Simulation summary

When a (100) slab of YFeGe (yttrium iron germanide) (I4/mmm) (6.0 Å thick film) is calculated with GGA-PBEsol, the near-Fermi-level density of states (DOS, window half-width ≈ 0.2 eV) is 0.974 states/eV per atom, the spin polarisation in the vicinity of the Fermi level is -38.70 % and the maximum local spin moment is 1.724 μB. We ran BEEF-vdW on a (311) thin film of Ir-Sn compound IrSn2 (approx. thickness 8 Å, Ga instead of the outermost Sn) and found that its near-Fermi-level density of states (DOS, window half-width ≈ 0.2 eV) is 0.582 states/eV per atom. When the (100) surface of Ga3NPSb (Imm2) (7.3 Å film) is calculated with r²SCAN, the near-Fermi-level density of states (DOS, window half-width ≈ 0.2 eV) is 0.126 states/eV per atom. When a (10-10) slab of Y-Zr-Rh compound Y2ZrRh3 (P-3m1) (16.3 Å thick film) is calculated with GGA-PBEsol, the near-Fermi-level density of states (DOS, window half-width ≈ 0.2 eV) is 0.544 states/eV per atom. When a (101) slab of Zr-Ru-Cu compound Zr5Ru4Cu (P4/mmm) (12.6 Å thick film) is calculated with r²SCAN, the near-Fermi-level density of states (DOS, window half-width ≈ 0.2 eV) is 0.615 states/eV per atom. We ran r2SCAN+rVV10 on the (001) surface of Ca3RhSn3 (C2/m) (14.2 Å film) and found that its near-Fermi-level density of states (DOS, window half-width ≈ 0.2 eV) is 0.512 states/eV per atom. When Ta2CrS6 (tantalum chromium sulfide) (C2/m) is calculated with GGA-PBEsol, the near-Fermi-level density of states (DOS, window half-width ≈ 0.2 eV) is 0.280 states/eV per atom, the spin polarisation in the vicinity of the Fermi level is -48.35 % and the maximum local spin moment is 2.840 μB. When a (100) slab of Hf-Ir-In compound HfIr2In (I4/mmm) (8.6 Å thick film) is calculated with r2SCAN+D3(BJ)+SOC, the near-Fermi-level density of states (DOS, window half-width ≈ 0.2 eV) is 0.536 states/eV per atom. When a (110) slab of SnPtGe (tin platinum germanide) (F-43m) (6.6 Å thick film) is calculated with optB88-vdW (remark: doubtful), the near-Fermi-level density of states (DOS, window half-width ≈ 0.2 eV) is 0.679 states/eV per atom. We ran HISS on a (110) slab of V-Al compound V5Al4 (I4/mmm) (18.4 Å thick film) and found that its near-Fermi-level density of states (DOS, window half-width ≈ 0.2 eV) is 0.449 states/eV per atom. When a (110) slab of Co-Ag-Al compound CoAgAl2 (Fm-3m) (8.5 Å thick film) is calculated with WC, the near-Fermi-level density of states (DOS, window half-width ≈ 0.2 eV) is 0.513 states/eV per atom. We ran r²SCAN on a (10-10) slab of Ta2Co3Si (tantalum cobalt silicide) (P6_3/mmc) (4.2 Å thick film) and found that its near-Fermi-level density of states (DOS, window half-width ≈ 0.2 eV) is 1.175 states/eV per atom. When a (001) slab of Au-In-Bi compound Au3In2Bi2 (C2/m) (17.2 Å thick film) is calculated with HSE, the near-Fermi-level density of states (DOS, window half-width ≈ 0.2 eV) is 0.300 states/eV per atom. When the V-Cr compound VCr2 (Cmcm) is calculated with GGA-PBEsol, the near-Fermi-level density of states (DOS, window half-width ≈ 0.2 eV) is 0.534 states/eV per atom. When the Sr-Ca-Mg-Ga compound SrCa2Mg2Ga2 (R-3m) is calculated with BEEF-vdW, the near-Fermi-level density of states (DOS, window half-width ≈ 0.2 eV) is 0.474 states/eV per atom. We ran r2SCAN+SOC on the Pd-Sn compound PdSn (P6_3/mmc) and found that its near-Fermi-level density of states (DOS, window half-width ≈ 0.2 eV) is 0.450 states/eV per atom and its average electron speed at the Fermi level is 8.459 10⁵ m/s.